Calculated properties

Crystal & Space group & Method & Electron effective mass [m_e] \\
\hline
monoclinic potassium thallium indium bromide K₂TlInBr₄ & P2/m, No. 10 & r2SCAN+rVV10 & 0.45 \\